DFT (PBEsol) run on K2PbCr2O8 (R-3m), neutral Pb interstitial, 26-atom cell, from the pure elements finished: energy of formation = 4.7 eV
TASK run on Cs2AuP (Cmcm) finished: calculated bandgap energy = 1.6 eV
r²SCAN-L run on GaAl2PSb2 (Cm) finished: effective mass of electrons = 0.25 m0
DFT-LDA run on Sr2MgRhO6 (R-3), Cl substituting for O, 1 in 18 (remark: not the ground state) finished: density of states within about 0.4 eV of the Fermi energy = 0.634 states/eV per atom, degree of spin polarisation around EF = -1.42 %, total spin moment ms of the cell = 1.356 μB, max. atomic spin moment ms = 0.407 μB
PET-OMat-S (machine-learned potential) run on MgHfBi (Fmmm) finished: volume per atom = 25 Å³/atom
HSE06 hybrid DFT run on PdNi3 (C2/m), (010) surface plane, t_film = 5.2 Å finished: calculated bandgap energy = 0.0 eV
r2SCAN meta-GGA run on ordered MoAs0.5P0.5 (Pmc21) finished: bulk modulus B = 185 GPa
mBEEF run on K2HSBr (P21/m) finished: effective mass of electrons = 0.45 m0
r2SCAN meta-GGA run on Ru7CuAl6 (P4/mmm), germanium substitutional on aluminum (Ge(Al)) (site 2 of 3), 16.7% Ge-doped finished: density of states within about 0.4 eV of the Fermi energy = 0.788 states/eV per atom
PET-OMat-S (machine-learned potential) run on In2Ga2PSb3 (P3m1), neutral phosphorus interstitial (P(i)), 32-atom supercell, elemental reference states finished: energy of formation = 1.8 eV
r2SCAN meta-GGA run on CuBiSeTe, free-standing 2D crystal finished: length of lattice vector a = 4.238 Å, height difference Δz between the highest and lowest atoms = 10.94 Å
DFT (PBEsol) run on ordered Mg0.2Cd0.8O (I4/mmm), (110) surface plane, t_film = 6.9 Å (remark: doubtful: the gap is so narrow that the bands may be crossed or inverted) finished: calculated direct band gap = 0.684 eV
DFT (PBEsol) run on cesium sodium iron chloride (Cs2NaFeCl6) (I4/mmm), bromine substitutional on chlorine (Br(Cl)), 1/18 substitution finished: total spin moment ms of the cell = 15 μB, max. atomic spin moment ms = 3.899 μB
r2SCAN meta-GGA run on AuSn (P4/mmm), (110) surface plane, t_film = 19.5 Å finished: calculated bandgap energy = 0.0 eV; vs observed: bulk AuSn (B8_1, P63/mmc): band gap 0 eV (a metal, no gap)
DFT (PBEsol) run on CoNiCu (P4/nmm), (100) surface, 3.7 Å film finished: E_surf = 2.5 J/m^2
r²SCAN+rVV10+SOC run on Pb3Sn3SSe5 (P3m1), bismuth substitutional on tin (Bi(Sn)) (site 2 of 3), 1/12 substitution (remark: doubtful) finished: energy of substitution = 0.6 eV